DFT results

crystal & symmetry & system & measured & theory & result \\
\hline
monoclinic Y$_4$N$_2$BrCl$_5$ & Cm & - & - & PBEsol & one-third of the trace of the high-frequency dielectric tensor 4.175; long-wavelength index of refraction (isotropic average) 2.043 \\
TaRuPt4 & F-43m & - & - & PBEsol+DMFT & largest paramagnetic-state d-shell local moment at long times 0.742 μ_B; highest instantaneous on-site magnetic moment of the d electrons 1.706 μ_B; quasiparticle mass enhancement 1/Z 1.583 \\
Sn2C & I-4m2 & - & - & PBEsol & atomic volume 22 Å³/atom \\
orthorhombic NbP & Cmcm & - & - & r2SCAN & wavenumber of the lowest-lying optical phonon at the Brillouin zone centre (negative if imaginary) 74.65 cm⁻¹ \\
wurtzite AlN & - & under uniaxial strain of -0.5% in the [0001] direction & unstrained AlN (wurtzite, P63mc): band gap = 6.2 eV (300 K, direct) & HSE06 & calculated E$_g$^dir 5.627 eV \\
Ta5Rh & C2/m & - & - & HSE06 & DOS within ~0.2 eV of E$_F$ 0.459 states/eV per atom \\
trigonal TaHfInC & P-3m1 & with the lattice vectors of TaNbInC & - & r2SCAN & ρ$_{ph}$(300 K) in the ab plane 27.18 μΩ cm; ρ$_{ph}$(300 K) along c 69.40 μΩ cm; electron-phonon coupling strength λ 0.346; electron mean free path (EMFP) at 300 K 10.09 nm \\
Ba2SrIn2As3P & Cm & - & - & PBEsol & Hill shear modulus 20.86 GPa; Hill Young's modulus E$_H$ 53.61 GPa; ω$_{max}$(Γ) of the simulation cell 238.7 cm⁻¹; mixing energy relative to Ba$_2$SrIn$_2$As$_4$ and Ba$_2$SrIn$_2$P$_4$ in the C2/m structure 4.387 meV/atom; Poisson's ratio ν$_H$ in the Hill approximation 0.285; longitudinal sound speed in the polycrystalline material 3.562 km/s \\
trigonal CsScGeBr$_6$ & P312 & under an applied pressure of 4 GPa & - & PBEsol & wavenumber of the lowest-lying optical phonon at the Brillouin zone centre (negative if imaginary) -36.06 cm⁻¹; one-third of the trace of the high-frequency dielectric tensor 4.654; long-wavelength index of refraction (isotropic average) 2.157 \\
AuNi5 & Cmmm & - & - & r2SCAN & total magnetic moment per atom 0.6 μB/atom \\
rhombohedral Nb$_2$V$_2$C$_3$ & R3m & - & - & r2SCAN & E$_f$ -0.6 eV/atom \\
B2 RhAl & - & - & - & AM05 & DOS within ~0.2 eV of E$_F$ 0.287 states/eV per atom; average Fermi velocity 5.490 10⁵ m/s \\
orthorhombic Hg$_2$Mg$_3$S$_2$Te$_3$ & Imm2 & - & - & r2SCAN & hole effective mass (harmonic mean over directions) 0.319 m₀ \\
tetragonal TaPd & P4/nmm & +3% equibiaxial strain in (001) & - & optB88-vdW & wavenumber of the lowest-lying optical phonon at the Brillouin zone centre (negative if imaginary) 116.8 cm⁻¹ \\
TiCrNiAl & F-43m & -2.4% uniaxial strain along [001] & - & HSE06 & calculated E$_{gap}$ 0.2 eV \\
NaGeAs & P63mc & - & - & HSE06 & E$_f$ -0.3 eV/atom \\